First-principles data

Formula	Symmetry	Method	Result
Na4Pd3RhO8	C2/m	r2SCAN meta-GGA	partial DOS of Pd 4d states at EF per eV and Pd atom 0.056; partial DOS of Rh 4d states at EF per eV and Rh atom 0.92; partial DOS of O 2p states at EF per eV and O atom 0.10
Sc3TaCo4	P4/mmm	r2SCAN meta-GGA	volume 15 A^3/atom
SrGaSi	P63/mmc	r2SCAN meta-GGA	worst-axis resistivity scaling figure of merit ρ0 × λ 36.5 ×10⁻¹⁶ Ω m²
TiNbB2	Amm2	r2SCAN meta-GGA	volume 11 A^3/atom